First-principles data

According to AM05, tetragonal TiMo₂Al₂ [P4/mbm] has a density of states within about 0.4 eV of the Fermi energy of 0.449 states/eV per atom.

At the HSE06 level, a thin film exposing the (101̄0) face of MgLaCu₂ (around 8 angstroms thick, outermost copper swapped out for gold) shows a work function φ of 3.32 eV.

According to r²SCAN, orthorhombic HfZr₂Ru₃Co₃Al₃ [Imm2] has an average volume per atom of 14.4 Å³ per atom.

At the SevenNet-0 (machine-learned potential) level, TaNiPdAu [F222] (remark: doubtful: it relaxed to a cell whose proportions differ from the given one's by over 8%) shows a polycrystalline shear modulus in the Voigt-Reuss-Hill approximation of 40.41 GPa, a Young's modulus (Voigt–Reuss–Hill average) of 113.8 GPa, a mixing energy relative to TaPd₂Au and TaNi₂Au in the I4/mmm structure of 35.33 meV per atom, a Poisson's ratio (Voigt–Reuss–Hill average) of 0.408, a polycrystalline P-wave velocity of 4.189 km s⁻¹ and a transverse wave speed c_T in a polycrystalline solid of 1.651 km s⁻¹.

At the r²SCAN level, a neutral calcium vacancy (V_Ca) (20-fold site) in monoclinic Ca₃Cu₇Ga₂ [C2/m] (36-atom cell, chemical potentials of the pure elements) shows a ΔE_f of 1.53 eV.

According to LDA, a mercury dopant on an antimony site (Hg_Sb) in orthorhombic CrSbSe₃ [Pnma] (1-in-8 replacement) (remark: doubtful: it includes the strain energy of another functional's geometry) has a substitutional energy of 0.91 eV.

According to PBEsol, hexagonal Ca₃NiAl₃Si₂ [P6̄2m] has a polycrystalline shear modulus in the Voigt-Reuss-Hill approximation of 58.85 GPa, a Young's modulus (Voigt–Reuss–Hill average) of 139.4 GPa, an elastic modulus C11 of 140.3 GPa, an elastic modulus C12 of 31.87 GPa, an elastic modulus C13 of 44.98 GPa and an elastic modulus C33 of 139.3 GPa.

According to MACE-MPA-0 (machine-learned potential), neutral antisite manganese on the magnesium sublattice (Mn_Mg) (next to 12 Mg) in hexagonal Mg₁₄YMn [P6̄m2] (32-atom cell, chemical potentials of the pure elements) has a ΔE_f of 0.74 eV.

At the PBEsol level, neutral antisite palladium on the platinum sublattice (Pd_Pt) in orthorhombic Sc₅PtPd₂ [Fmmm] (32-atom simulation cell) (remark: doubtful: it relaxed to a cell whose proportions differ from the given one's by over 8%) shows a density of states within about 0.4 eV of the Fermi energy of 1.160 states/eV per atom.

According to HSE06, an aluminum dopant on a zinc site (Al_Zn) in tetragonal LiZn₂GaS₄ [I4̄2m] (1-in-8 replacement) has a computed widest band gap in the vicinity of the Fermi level of 3.615 eV and a computed energy of the lowest unoccupied state relative to the highest occupied state of 0.000 eV.

At the MN12-L level, a neutral aluminum interstitial (Alᵢ) in orthorhombic MgPtAl [Pnma] (24-atom simulation cell) shows a density of states within about 0.4 eV of the Fermi energy of 0.315 states/eV per atom.

According to r²SCAN, the (110) surface plane of tetragonal CaLaYAg [P4mm] (5.1 Å thick) has an average nearest-neighbour interatomic distance of 3.000 Å, a height difference between the highest and lowest nuclei in the film of 2.728 Å and a min. internuclear distance of 2.878 Å.

At the PBEsol level, cubic BaPbFeNbO₆ [F4̄3m] shows a magnetic moment of 0.49 Bohr magnetons per atom.

At the HSE03 level, the (100) surface of NiAl2 [I4/mmm] (6.0 Å film) shows a work function φ of 4.44 eV.

According to r²SCAN, the (100) surface plane of triclinic NaPSe₃ [P1̄] (11.8 Å thick) has a γ_surf of 0.13 J m⁻².

At the HSE06 level, the (100) surface plane of orthorhombic BaAu [Pnma] (8.3 Å thick) shows a density of states within about 0.2 eV of the Fermi energy of 0.662 states/eV per atom.

At the HSE12s level, the (101) surface plane of tetragonal Ti₃Rh₂Pd [P4/mmm] (11.2 Å thick) shows a density of states within about 0.2 eV of the Fermi energy of 0.583 states/eV per atom.

According to PBEsol, a neutral silicon vacancy (V_Si) (site 2 of 4) in monoclinic Ti₅Nb₅Si₆ [Cm] (48-atom simulation cell) has a density of states within about 0.4 eV of the Fermi energy of 0.760 states/eV per atom.

According to LDA, substitutional gold (Au_Ge) in lonsdaleite Ge (1-in-48 replacement) (remark: doubtful: it includes the strain energy of another functional's geometry) has a substitutional energy of 1.01 eV.

At the LDA level, the (010) surface plane of monoclinic ScIn₂GaN₄ [Cm] (8.0 Å thick) (remark: doubtful: it includes the strain energy of another functional's geometry) shows a γ_surf of 2.15 J m⁻².

At the HSE06+D3(BJ) level, β-ZnC₂O₄ shows a computed widest band gap in the vicinity of the Fermi level of 5.157 eV and a computed energy of the lowest unoccupied state relative to the highest occupied state of 5.157 eV.

At the r²SCAN level, the (100) surface of AgNiO2 [C2/m] (5.2 Å film) shows an EA of 4.97 eV.

According to PET-OMat-S (machine-learned potential), orthorhombic ordered Ga₀.₅Al₀.₅Sb [Pmn2₁] has a Debye temperature (elastic) of 258.8 K.

At the r²SCAN level, CaSnSeO6 [P312] shows an average volume per atom of 12.7 Å³ per atom.